We ran PBEsol+SOC on the point defect Ca(Ta) (site 2 of 2) in SrTa₄O₁₁ in P6₃22 (1/8 substitution) and found that its total spin moment per cell is 2.973 Bohr magnetons, its maximum local spin moment is 0.402 Bohr magnetons and its largest magnitude of the atomic orbital moment μL is 0.006 Bohr magnetons. When the point defect Cu(Hg) in mercury(II) cyanamide (HgCN₂) in P2₁/c (1/8 substitution) is calculated with rVV10, the total spin moment per cell is 1 Bohr magnetons and the maximum local spin moment is 0.470 Bohr magnetons. When a neutral B vacancy in AlBN2 in P-4m2 (32-atom cell) is calculated with PBEsol (remark: doubtful: the cell, or its vacuum, may be too small for this result), the total spin moment per cell is 0.499 Bohr magnetons and the maximum local spin moment is 0.165 Bohr magnetons. We ran r2SCAN on the point defect Ag(Sr) in strontium orthostannate (Sr₂SnO₄) in P4₂/ncm (1/8 substitution) and found that its total spin moment per cell is 1 Bohr magnetons and its maximum local spin moment is 0.310 Bohr magnetons. When a neutral N vacancy (site 2 of 4) in GaAl5N4P2 in P3m1 (36-atom cell) is calculated with r²SCAN+rVV10 (remark: doubtful), the total spin moment per cell is 0.463 Bohr magnetons and the maximum local spin moment is 0.020 Bohr magnetons. We ran r2SCAN on the point defect Bi(Sn) in MgSnP₂O₈ in C2/m (1/4 substitution) and found that its total spin moment per cell is 1 Bohr magnetons and its maximum local spin moment is 0.146 Bohr magnetons. When the point defect Ga(Zn) in silver tetraiodozincate (Ag₂ZnI₄) in Pmn2₁ (1/4 substitution) is calculated with r²SCAN+D4, the total spin moment per cell is 1 Bohr magnetons and the maximum local spin moment is 0.281 Bohr magnetons. We ran WC on the point defect Pb(Li) in Li₂VF₆ in P4₂/mnm (1/8 substitution) and found that its total spin moment per cell is 5 Bohr magnetons and its maximum local spin moment is 1.236 Bohr magnetons.